First-principles data

According to LAK on r2SCAN geometries, an H atom (neighbours Zn at 1.71 Å (which has 3 O), Ga at 1.86 Å (4 O), Zn at 2.02 Å (4 O); nearest O at 2.44 and 2.57 Å) at an O vacancy holding one H (charge +1; as H on metal; the missing O was bonded to 1 Ga and 2 Zn; nearest metals Zn at 1.9 Å, Zn at 2.1 Å, Ga at 2.1 Å, Zn at 2.8 Å and In at 3.3 Å) in InGaZnO4 in the amorphous phase (remark: such values missed their lab check, which had only other elements; a learned potential made the glass; includes a lasting rearrangement of the glass; the sign means little, as η is near 1) has a ²H quadrupolar coupling constant (C_Q) of 0.043 MHz and a quadrupolar asymmetry of 0.95.